Simulation summary

formula & space group & system & method & result \\
\hline
NaVO3·H2O & #33 & - & r²SCAN & ΔHf -1.92 eV per atom \\
Ni2Y5Sb & #140 & H_i defect & r²SCAN & binding energy of a single interstitial H atom 1.10 eV; V(host + one H atom) − V(host) 1.0 Å^3; change in total cell magnetisation on addition of one hydrogen atom 0.00 μB \\